| Formula | Symmetry | Case | Functional | Remark | Result | lab value |
|---|---|---|---|---|---|---|
| amorphous Si3N4 with 4.3 NH2 and 4.3 NH per nm² | - | C atom (bonded to H, O and C, and to N of the surface) of intact adsorbed butanal, coverage 0.86 per nm² | r2SCAN on r2SCAN+rVV10 geometries | one small patch, and a learned potential made the glass; the surface is metastable, as it has a lower form; at best metastable, as a reacted form is lower | ground-state q_Bader(C) 0.86 e; Bader atomic charge q(C) in the core-hole final state, hole charge counted -0.26 e; core-hole-induced increase in the adsorbate's Bader electron count (overestimates CT) 0.63 | - |
| (100) face of face-centered cubic rhodium with a periodic array of oxygen adatoms (one per primitive surface mesh) | - | single primitive cell in the surface plane, no lateral supercell | r2SCAN | the layer's order was imposed | average Rh–O bond length between deposited atoms and the substrate 1.88 Å | - |
| Si(111), with one H on each top Si atom | - | etch step (*Si)Si(OH)3 + H2O(g) + H2O(g) → *SiH + H2O(g) + Si(OH)4(g) (H2O breaking the last Si-Si back bond, with a second H2O as the proton's relay; once the site has reacted with 2 H2O), 1.15 nm² cell | rev-vdW-DF2//r2SCAN+rVV10 | r2SCAN+rVV10 missed its lab check on barriers | activation barrier (from an intermediate) 1.29 eV; transition state energy ETS referenced to the free reactants 0.18 eV | - |
| amorphous SiO2 surface with F at an areal density of 4.1 atoms/nm² | - | surface O atom (bonded to Si, and to B of the adsorbate; level with the adsorbate-free surface's top heavy atom) beside reacted BCl3 (split into BCl2 (on O) and Cl (on Si)), adsorbed at an areal density of 0.69/nm² | r2SCAN+rVV10 | one small patch, and a learned potential made the glass; the surface is metastable, as it has a lower form; other products may be lower | length of the O–Si bond 1.62 Å; r(O_surf–B_ads) 1.34 Å | - |
| gas-phase ion-pair formation e⁻ + Rh(hfac)(CO) → Rh(CO)⁺ + hfac⁻ + e⁻ | - | hfac: hexafluoroacetylacetonato | PBE0-D3(BJ)//ωB97X-D3(BJ) | not checked against measurements | thermochemical threshold Eth(0 K) 7.48 eV | - |
| initially bare wurtzite ZnO(10-10), after adsorbing 6.0 H per nm² | - | reaction 1/2 H2(g) → H(surface), 1.34 nm² cell | rev-vdW-DF2//r2SCAN+rVV10 | not checked against measurements | mean reaction energy between zero coverage and this coverage -0.23 eV; mean energy of reaction for raising the coverage from 4.5 per nm² to this value -0.22 eV | - |
| W(110) with 0.9 Cl/nm² on the terrace | - | etch step *WCl5 + *Cl → WCl6(g) (the W is an adatom, and takes Cl from the terrace), 1.13 nm² supercell | r2SCAN+rVV10 | not checked against measurements | product desorption energy from the most stable adsorption geometry found 3.82 eV | - |
| reaction Ru(C2H5)Cp(CO)2(g) + 2 H2(g) → Ru(s) + 7/2 C2H4(g) + 2 CO(g) | - | - | rev-vdW-DF2 | this method missed its lab check, putting depositions too far uphill | electronic contribution to the reaction energy 2.55 eV; ΔG_rxn (200 °C, each gas at 1 bar) 0.47 eV; ΔG_rxn (300 °C, each gas at 1 bar) 0.03 eV; ΔG_rxn (400 °C, each gas at 1 bar) -0.40 eV | - |
| an isolated pair of neutral S and Ar atoms | - | lowest electronic state found, spin-unrestricted | scalar-relativistic LDA | unlike r2SCAN's | Nα − Nβ at R = 0.15 Å 0.00; Nα − Nβ at R = 0.2 Å 0.00; Nα − Nβ at R = 0.25 Å 0.00 | - |
| supported Co_4 cluster on bare RuO2(110) | - | no reaction with the surface | r2SCAN+rVV10 | this method missed its lab check; the slab's magnetism may be an artefact | energy of the heaped or upright form less the flat-lying form 1.01 eV | - |
| low-density amorphous InGaZnO4 (4.75 g/cm³) | - | O atom (bonded to 2 In and 1 Zn; 2.53 Å from the defect) at interstitial H (charge -1; as H on metal; nearest metals In at 1.9 Å, In at 2.1 Å, In at 2.8 Å, In at 2.8 Å and Zn at 2.9 Å) | r2SCAN | not checked against measurements; a learned potential made the glass; the structure isn't a minimum in HSE06; usually not the lowest form at this charge; without the cell's charged background, about 0.2 eV higher per unit of positive charge; with the core hole its sign may differ | initial-state O 1s core-level shift (CLS) from the mean O binding energy in the defect-free film -0.14 eV; initial-state oxygen 1s core-electron binding energy minus that of the same atom without the defect -0.58 eV | - |
| CoCp(CO)2 adsorbed on Ge(100)-(2×1), with one H on each dimer atom | - | adsorbed without dissociation, 0.78/nm² | RPBE-D3//r2SCAN+rVV10 | not checked against measurements | E_ads (negative for stable adsorption) -0.41 eV | - |
| La-doped polar orthorhombic Hf0.5Zr0.5O2 (Pca2₁) with La on 6.25% of cation sites and charge-compensating vacancies on 1.56% of O sites | - | coherently strained (111) film, +1% biaxial, disorder represented by one Hf15Zr15La2O63 quasirandom cell, single ferroelectric domain, 1-axis long, 3-axis parallel to the fluorite-referenced polarization | r2SCAN | not checked against measurements | e33 -1.33 C/m²; e31 -2.38 C/m²; e32 -1.88 C/m²; e15 -0.43 C/m²; e24 0.60 C/m² | - |
| WSi2 | I4/mmm, No. 139 | C11b phase, constant hydrostatic P = 4 GPa | PBEsol | - | unit-cell edge length a 3.184 Å; c-axis lattice parameter 7.780 Å | WSi2 (tetragonal, I4/mmm) at ambient pressure: a = 3.212, c = 7.88 Å |
| CHCCHCC adsorbed on Al/Rh-terminated RhAl(110) | - | - | rev-vdW-DF2 | - | d_min(C–Rh), adsorbate C to surface Rh 2.03 Å; d_min(C–Al), adsorbate C to surface Al 2.15 Å; d_max(C-C) within the adsorbate 1.43 Å; d(C–H) in the adsorbate 1.10 Å | - |
| amorphous ternary oxide containing indium and zinc in a mole ratio of 1 to 5 | - | Zn atom (bonded to 4 O at 1.94 to 2.08 Å), defect-free, melt-quenched sample 1 | LAK on r2SCAN geometries | such values missed their lab check; a learned potential made the glass | ⁶⁷Zn quadrupolar coupling constant C_Q -18.3 MHz | - |
| hydroxylated m-HfO2(-111) slab with 2.3 singly coordinated and 2.3 bridge-bonded OH groups per nm² of surface | - | I atom (in HHfI2O; bonded to Hf) of the adsorbed product of the step O-HfI3* + H2O → O-HfI2(OH)* + HI (earlier: HfI4 binds at O-H and loses I as HI), adsorbed at an areal density of 0.76/nm² | r2SCAN ΔSCF on r2SCAN+rVV10 geometries | not checked against measurements; the product may have lower forms | ΔBE(I 3d5/2) vs. I bonded to Hf in HfI4(g) -1.93 eV; I 3d5/2 initial-state shift vs. Hf-bound I in HfI4(g) -1.21 eV; I 3d5/2 core-level shift minus its initial-state part, relative to I bonded to Hf in gas-phase HfI4 -0.72 eV | - |
| aqueous cleavage of the Si-O bond of Si(CH3)2-O in the ring Si(CH3)2O(SiH2O)2 (a cluster model of a low-k organosilicate) by HF | - | with 3 extra explicit water molecules and 1 M etchant, via an associative route | LC-ωPBE-D3(BJ)/SMD//B3LYP-D4 | this method missed its lab check; the change with temperature is unreliable | log10 of the Eyring rate constant per bond (s⁻¹) at 80 °C and 1 M etchant -2.3 | - |
| amorphous ternary oxide containing indium and zinc in a mole ratio of 1 to 1 | - | O atom (bonded to 2 In and 2 Zn at 2.08 to 2.21 Å), defect-free, melt-quenched sample 3 | r2SCAN with semicore states | such values missed their lab check; a learned potential made the glass | ¹⁷O quadrupole coupling constant (C_Q) 1.56 MHz | - |
| Ti(NMe2)4 adsorbed on 4H-SiC(0001), with one H on each top Si atom | - | coverage 1.02 per nm², intact | r2SCAN+rVV10 | not checked against measurements | E_ads (negative for stable adsorption) -0.54 eV | - |
| CH3C(CH2)OH/RhSi(011) (MnP-type, Si-terminated, axes b < a < c) | - | - | rev-vdW-DF2 | this method missed its lab check | adsorption energy (negative values indicate binding) -1.10 eV; formation energy E_f with respect to gaseous CH4, H2O and H2 2.24 eV | - |
| bare, unpassivated amorphous Al2O3 | - | surface O atom (bonded to 3 Al; 3.2 Å below the adsorbate-free surface's top heavy atom) beside reacted HF (split into F (on Al) and H (on O)), adsorbed at an areal density of 0.90/nm² | PBEsol ΔSCF on r2SCAN+rVV10 geometries | its lab check passed, but had no case like this; one small patch, and a learned potential made the glass; other products may be lower | EB(O 1s) (adsorbate-free surface E_vac = 0, calibrated to one experimental line) 537.10 eV; O 1s core-level shift with respect to the substrate line 0.21 eV | - |
| MoNF4 bound to the (001) face of β-Mo2N terminated by both molybdenum and nitrogen | - | - | rev-vdW-DF2 | this method missed its lab check | formation energy taking Mo(s), HF(g), NH3(g) and H2(g) as the reference states -5.08 eV | - |
| Pca2₁ ZrO2 | - | (001) growth plane, -2% biaxial strain | LDA | not checked against measurements | ⟨ε^S⟩, static relative permittivity 23.2; out-of-plane static dielectric constant at fixed strain 24.9; mean electronic dielectric constant 5.51; static dielectric constant along the long a axis at fixed strain 20.0; clamped static relative permittivity along b 24.6; polar-axis (c) static dielectric constant, strain-clamped 24.9 | - |